Simulation summary

Q: What does DFT-r2SCAN give for KAg2PSeS3 (Cm, No. 8)?
A: The elastic constant C11 is 36.1 GPa, the elastic constant C12 is 31.0 GPa, the elastic constant C13 is 33.1 GPa, the elastic constant C22 is 80.1 GPa, the elastic constant C23 is 31.7 GPa and the elastic constant C33 is 81.7 GPa.

Q: What does DFT-r2SCAN give for Ba2MgZn3Al4 (P-4m2, No. 115)?
A: The resistivity–mean free path product along the worst axis is 21.0 ×10⁻¹⁶ Ω m².

Q: What does DFT-r2SCAN give for SnCN2 (P6_3/mmc, No. 194)?
A: The bulk modulus divided by modulus of rigidity is 3.52, the longitudinal speed of sound is 4.62 km s⁻¹, the transverse wave speed c_T is 2.10 km s⁻¹, the average sound speed v_avg is 2.37 km s⁻¹, the Debye temperature T_D is 277 K and the κ_min is 0.76 W/m·K.

Q: What does DFT-r2SCAN give for Y2Fe2Ga2C (C2/m, No. 12)?
A: The resistivity–mean free path product along the worst axis is 57.7 ×10⁻¹⁶ Ω m².

Q: What does DFT-r2SCAN give for Sr2SnSi (Amm2, No. 38)?
A: The Fermi-level DOS including spin-orbit effects is 0.32 per eV per atom.

Task: estimate the r2SCAN+U+rVV10 result for tolbachite (CuCl2) (C2/m).
Answer: mean Cu spin moment together with the spin it induces in its surroundings 1 μB

Q: What does DFT-r2SCAN give for BaAlGeH (P3m1, No. 156)?
A: The Ge 4p electron count per atom (filled states) is 3.6, the VBM-referenced center of mass of the occupied Ge 4p partial DOS is -1.45 eV, the H 1s electron count per atom (filled states) is 1.3 and the VBM-referenced center of mass of the occupied H 1s partial DOS is -4.36 eV.

Q: What does r2SCAN+rVV10 shifted to the HSE06 gap give for In2NbCl6 (P2_1/c, No. 14)?
A: The calculated absorption onset relative to the band gap is 0.14 eV, the direct absorption onset at α = 10 μm⁻¹ is 1.65 eV, the direct-transition absorption coefficient α(589 nm) is 3.5 per μm and the ideal solar cell efficiency η (thickness L = 0.5 μm, direct absorption) is 14.9 %.